r2SCAN+rVV10 with HSE06 band edges predicts that NbB(010)/zinc-blende BN(110), lattice match 2 (remark: this method failed a lab check: a barrier's change between two metals on one substrate) has a barrier height ΦBn of 2.96 eV and a barrier height ΦBp of 2.83 eV.
r2SCAN+rVV10 with HSE06 band edges gives TmIn₃(111)/SrZn₂P₂(0001) (remark: this method failed a lab check: a barrier's change between two metals on one substrate; 4f levels left out) a barrier height ΦBn of 0.720 eV and a barrier height ΦBp of 0.726 eV.
r2SCAN+rVV10 with HSE06 band edges predicts that Pt(111)/ilmenite-type CaSnO₃(0001) (remark: this method failed a lab check: a barrier's change between two metals on one substrate) has a barrier height ΦBn of 2.77 eV and a barrier height ΦBp of 2.03 eV.
r2SCAN+rVV10 with HSE06 band edges gives In(101)/Ba₂ZnN₂(110) (remark: this method failed a lab check: a barrier's change between two metals on one substrate) a barrier height ΦBn of 0.00358 eV and a barrier height ΦBp of 1.18 eV.
r2SCAN+rVV10 with HSE06 band edges gives Ag(100)/KCl(100) (remark: this method failed a lab check: a barrier's change between two metals on one substrate) a barrier height ΦBn of 2.57 eV and a barrier height ΦBp of 4.02 eV.
r2SCAN+rVV10 with HSE06 band edges predicts that Al(100)/SrHfO₃(010) (remark: this method failed a lab check: a barrier's change between two metals on one substrate) has a barrier height ΦBn of 1.42 eV and a barrier height ΦBp of 4.32 eV.
r2SCAN+rVV10 with HSE06 band edges gives Ti₅Te₄(110)/MoO₃(100) (remark: this method failed a lab check: a barrier's change between two metals on one substrate) a barrier height ΦBn of 0.268 eV and a barrier height ΦBp of 2.94 eV.
r2SCAN with HSE06 band edges predicts that AuGa2 on BeTe(110) (remark: this method failed a lab check: a barrier's change between two contacts on one III–V crystal; this method failed a lab check: a barrier's change between two nitrides or other such compounds on Si or Ge) has a barrier height ΦBn of 1.42 eV and a barrier height ΦBp of 0.988 eV.
r2SCAN+rVV10 with HSE06 band edges predicts that P63/mmc C(0001) on P63mc GaN(10-10), fit 3 (remark: this method failed a lab check: a barrier's change between two metals on one substrate) has a barrier height ΦBn of 1.41 eV and a barrier height ΦBp of 1.79 eV. Measurements on C on GaN find a Schottky barrier for electrons of 0.73 eV (transferred CVD graphene contact, zero bias, thermionic emission J-V-T) and a Schottky barrier for holes of 1.68 eV (film, 6.9e+17 carriers per cm³, p-type; CVD monolayer graphene contact annealed at 550 C; thermionic field emission fit, contact resistance vs temperature).
r2SCAN+rVV10 with HSE06 band edges predicts that fcc Co(100)/BaTe(100) (remark: this method failed a lab check: a barrier's change between two metals on one substrate) has a barrier height ΦBn of 0.240 eV and a barrier height ΦBp of 1.80 eV.
r2SCAN with HSE06 band edges predicts that the IrSi/Si(110) interface has a barrier height ΦBn of 0.652 eV and a barrier height ΦBp of 0.467 eV. As measured, IrSi on Si has a Schottky barrier for electrons of 0.93 eV (n-type Si) and a Schottky barrier for holes of 0.15 eV (p-type).
r2SCAN with HSE06 band edges predicts that the Cd/SiGe(001) interface (remark: this method failed a lab check: a barrier's change between two nitrides or other such compounds on Si or Ge) has a barrier height ΦBn of 0.928 eV and a barrier height ΦBp of 0.107 eV.
r2SCAN+rVV10 with HSE06 band edges predicts that Ru₄Si₃(001)/CaS(100) (remark: this method failed a lab check: a barrier's change between two metals on one substrate) has a barrier height ΦBn of 1.15 eV and a barrier height ΦBp of 2.24 eV.
r2SCAN+rVV10 with HSE06 band edges predicts that Ti(0001)/B₆P(011̄2), lattice match 2 (remark: this method failed a lab check: a barrier's change between two metals on one substrate) has a barrier height ΦBn of 1.18 eV and a barrier height ΦBp of 2.02 eV.
r2SCAN+rVV10 with HSE06 band edges predicts that Al(111)/MgO₂H₂(0001) (remark: this method failed a lab check: a barrier's change between two metals on one substrate) has a barrier height ΦBn of 4.55 eV and a barrier height ΦBp of 1.99 eV.
r2SCAN+rVV10 with HSE06 band edges gives Ag(111)/CoSb₃(110) (remark: this method failed a lab check: a barrier's change between two metals on one substrate) a barrier height ΦBn of 0.706 eV and a barrier height ΦBp of 0.0885 eV.